formula & symmetry & case & functional & remark & result \\
\hline
Pb$_2$SrAs$_2$ & P$\bar{3}$m1 & - & r²SCAN+rVV10 & - & volume 30.8 Å³/atom \\
BaSiN$_2$ & I$\bar{4}$2d & - & DFT-r2SCAN & without LO-TO splitting & highest zone-center phonon 996 cm-1 \\
TiTe & P4/nmm & - & DFT-PBEsol & - & density 6.79 g/cm³; states at Fermi level 0.57 per eV per atom \\
LiPtBi & F-43m & wavelength: 633, thickness: 10 & DFT-r2SCAN & - & yellowness b* 30; chroma C* 30; share of sunlight that a flat surface absorbs 32 %; transmittance of daylight through a film 10 nm thick 56 %; width of the hyperbolic range of photon energy 0.00 eV; contrast of the reflectance between polarisations at 633 nm 0 points \\
D03 Mg$_3$La & - & - & isotropic Eliashberg theory in PBEsol & - & superconducting temperature by isotropic Eliashberg theory 0.0 K \\
Tc$_2$CdO$_6$S$_2$ & P$\bar{3}$m1 & - & an independent-particle absorption spectrum (r²SCAN, shifted to HSE06's gap) & - & birefringence at 589 nm 0.781; refractive index at 589 nm 2.44; calculated height of the onset of absorption above the band gap 0.12 eV \\
Sr$_2$Ba$_3$Ge$_3$ & Ima2 & - & DFT-r2SCAN & - & root-mean-square Fermi velocity 2.87 10⁵ m/s \\
Cd$_4$CsSb$_3$ & P4/mmm & - & DFT-r2SCAN & - & density 6.00 g/cm³; energy above competing phases -6 meV/atom; cohesive energy 1.87 eV/atom; states at Fermi level 0.07 per eV per atom \\
LiCaP & P4/nmm & - & DFT-HSE06 & - & calculated band gap 1.78 eV \\
NiHf$_2$ & I4/mcm & - & DFT-PBEsol & - & resistivity at 300 K of a square wire 8 nm wide 119.6 μΩ cm \\
ZnSb$_2$Br$_2$ & R$\bar{3}$m & - & DFT-r2SCAN & - & calculated Kane energy of the transition across the least direct gap 1.11 eV; calculated height of the onset of absorption above the band gap 1.00 eV \\
PbMgLa & I4/mmm & - & r²SCAN+rVV10 & - & density 6.97 g/cm³; energy above competing phases -46 meV/atom; cohesive energy 3.67 eV/atom; states at Fermi level 0.48 per eV per atom \\
CsAsOF$_4$ & P2$_1$/c & - & r²SCAN+rVV10 & - & volume 16.1 Å³/atom \\
AuPdNb$_3$ & I4mm & - & DFT-r2SCAN & - & resistivity at 300 K 22.1 μΩ cm \\
Pt$_2$SrB$_2$C & I4/mmm & - & DFT-r2SCAN & - & volume 13.4 Å³/atom \\
Zr$_3$Te$_4$S$_2$ & P3m1 & - & r²SCAN+D4 & - & magnetic moment 0.00 μB/atom \\